{"formula": "2×1-reconstructed Si0.5Ge0.5(100) surface, one H per dimer atom", "case": "etch step (*Si)2(*SiH)GeH + H(g) → (*Si)2GeH2 + *SiH• (H• breaking the Ge-Si dimer bond, from the Ge side), bonded neighbors of one Ge in the initial state: H (1.54 Å), Si (2.40 Å), Si (2.41 Å), Si (2.44 Å), lateral cell area 1.22 nm²", "xc": "r2SCAN+rVV10", "remark": "this method missed its lab check on barriers; no saddle was found; one random arrangement of the alloy; semilocal DFT tends to lower or remove radicals' barriers", "activation barrier (from the start of the path) [eV]": 0.00}
{"formula": "α-quartz SiO2(0001) with 9.7 F per nm²", "case": "etch step (*O)2SiF2 + H2O(g) → (*O)SiF2(OH) + *OH (H2O breaking the Si-O back bond), 1.44 nm² cell", "xc": "HSE06-D3(BJ)//r2SCAN+rVV10 with a ωB97M-V cluster correction", "remark": "r2SCAN+rVV10 missed its lab check on barriers; a higher saddle may lie on the way", "activation barrier (from the adsorbed state) [eV]": 1.25, "transition-state energy (relative to the separated reactants) [eV]": 0.93, "reverse barrier [eV]": 1.04}
{"formula": "Si(001)-(2×1)-Cl surface", "case": "reaction SiH4(g) + Cl* → H* + SiH3Cl(g) (exchange with a surface group; the two bonds swap partners) at a surface Si atom, surface supercell of 2.36 nm²", "xc": "RPBE//r2SCAN+rVV10", "remark": "not checked against measurements", "activation barrier (from the adsorbed state) [eV]": 2.05, "transition-state energy (relative to the separated reactants) [eV]": 2.13, "reverse barrier (from the adsorbed products) [eV]": 1.29}
{"formula": "β-Si3N4(0001) with 6.0 surface NH2 and 6.0 surface NH species per square nanometre", "case": "reaction N-SiH(NMe2)2* + H → N-SiH(NMe2)* + HNMe2 (ligand's removal by a hydrogen atom; following N-H* + SiH(NMe2)3 → N-SiH(NMe2)2* + HNMe2; the grafted Si is bonded to one NH of the surface), surface supercell of 1.50 nm²", "xc": "HSE06-D3(BJ)//r2SCAN+rVV10 with a CCSD(T) cluster correction", "remark": "not checked against measurements; the saddle covers only part of the step", "activation barrier (from the adsorbed state) [eV]": 0.21, "transition-state energy (relative to the separated reactants) [eV]": 0.15, "overall barrier (largest rise from any state to a later one, desorption included) [eV]": 0.24}
{"formula": "clean TiN (100) facet", "case": "reaction Ru(tmm)(CO)3 → RuC7H6O3* (in which its C bonds to the surface's N; Ru(tmm)(CO)3 = tricarbonyl(trimethylenemethane)ruthenium), supercell area of 1.16 nm²", "xc": "RPBE//r2SCAN+rVV10", "remark": "r2SCAN+rVV10 missed its lab check on barriers", "activation barrier (from the adsorbed state) [eV]": 0.73, "transition-state energy (relative to the separated reactants) [eV]": 1.35}
{"formula": "amorphous HfO2 with 6.7 F/nm²", "case": "etch step *HfF4 + HF(g) → *HfF4-F + H (on 1 O) (HF splitting its H-F bond), initial first coordination shell of one Hf: O at 1.96, 2.03, 2.03 Å and F at 2.16, 2.18, 2.25, 2.43 Å, in-plane cell area 1.19 nm²", "xc": "HSE06-D3(BJ)//r2SCAN+rVV10", "remark": "not checked against measurements; a barrierless path may exist; a higher saddle may lie on the way; one patch of a glass that a learned potential made; one site of one small amorphous model; the saddle covers only a later part of the step; the surface is metastable, as it has a lower form", "activation barrier (from the adsorbed state) [eV]": 0.38, "transition-state energy (relative to the separated reactants) [eV]": -0.69}
{"formula": "AlN(0001) with 3/4 ML NH2 and 1/4 ML NH3 on the top-layer Al atoms", "case": "reaction MoCl5 → MoCl4(NH)* + Cl* (in which its Mo-Cl bond parts, with what it took from the surface in brackets), supercell area of 1.00 nm²", "xc": "rev-vdW-DF2//r2SCAN+rVV10", "remark": "r2SCAN+rVV10 missed its lab check on barriers; includes a surface proton's move; other bonds change too; the polar slab has an unscreened field", "activation barrier (from the adsorbed state) [eV]": 1.47}
{"formula": "hydroxylated Y2O3 (bixbyite) (111), 3.1 bridging OH/nm^2", "case": "reaction O-H* + MoO2Cl2 → O-MoO2Cl* + HCl (first ligand exchange), surface supercell of 1.94 nm²", "xc": "rev-vdW-DF2//r2SCAN+rVV10", "remark": "r2SCAN+rVV10 missed its lab check on barriers; a higher saddle may lie on the way; a lower path may exist", "activation barrier (from the adsorbed state) [eV]": 1.75, "transition-state energy (relative to the separated reactants) [eV]": -0.86, "reverse barrier (from the adsorbed products) [eV]": 0.49}
{"formula": "amorphous Al2O3 with an OH coverage of 7.2 nm⁻²", "case": "etch step *Al + *OH + HCl(g) + H2O(g) → *Al-Cl + H2O(g) + H2O(g) (HCl turning OH into H2O, with H2O as the proton's relay), cell area 1.11 nm²", "xc": "rev-vdW-DF2//r2SCAN+rVV10", "remark": "not checked against measurements; a barrierless path may exist; a higher saddle may lie on the way; one patch of a glass that a learned potential made; other bonds change too; the saddle covers only a later part of the step; the saddle may be that of another motion; the surface is metastable, as it has a lower form", "activation barrier (from an intermediate) [eV]": 0.17, "transition-state energy (relative to the separated reactants) [eV]": -1.31, "overall barrier (largest rise from any state to a later one, desorption included) [eV]": 1.08}
{"formula": "clean Ru(0001) surface", "case": "reaction SiMe3(NEt2) → C7H18NSi* + H* (by C-H scission; SiMe3(NEt2) = (diethylamino)trimethylsilane), supercell area of 1.01 nm²", "xc": "rev-vdW-DF2//r2SCAN+rVV10", "remark": "r2SCAN+rVV10 missed its lab check on barriers", "activation barrier (from the adsorbed state) [eV]": 0.41, "transition-state energy (relative to the separated reactants) [eV]": -0.56}